| Crystal | Functional | Ev(ZnSe) - Ev(Cu2ZnSnSe4) [eV] | Ec(ZnSe) - Ec(Cu2ZnSnSe4) [eV] |
|---|---|---|---|
| ZnSe (100) (F-43m)/Cu2ZnSnSe4 (100) (I-4) | r²SCAN+rVV10 with HSE06 band edges | -0.632 | 0.947 |